According to rMS-RPBEl, a neutral Sr vacancy (site 1 of 2) in Sr3LaTaAl3O12 [Amm2] (40-atom cell) has a density of electronic states g(E) within roughly 0.4 eV on either side of the Fermi level of 0.558 states/eV per atom.
According to r²SCAN-L, a neutral native nitrogen interstitial in yttrium nitride (Y3N2) [R-3m] (supercell of 35 atoms, under nitrogen-rich conditions) (remark: doubtful: it includes the strain energy of another functional's geometry) has a formation energy E_f of -3.3 eV.
At the r2SCAN meta-GGA level, the (100) surface plane of yttrium copper oxide (Y2Cu2O5) [C2/m] (22.9 Å thick film) shows a vacuum work function of 4.9 eV.
At the DFT-LDA level, Sn5Ge2Si5 [P3m1] shows a density of electronic states g(E) within roughly 0.4 eV on either side of the Fermi level of 0.121 states/eV per atom.